tetragonal Mn-Pt-Ni compound MnPtNi₂ (I-4m2, #119), Cu at the Mn position (Cu_Mn), 1 out of 8 by DFT (PBEsol) => D(E) averaged from about 0.4 eV below to about 0.4 eV above EF 1.269 states/eV per atom, spin polarisation of the electronic states near the Fermi level 10.30 %, largest on-site spin moment 3.107 Bohr magnetons
rhombohedral Sc-Pt-Pd-Ag compound Sc₄Pt₂PdAg (R-3m, #166) by vdW-DF3-opt2 => D(E) averaged from about 0.4 eV below to about 0.4 eV above EF 0.736 states/eV per atom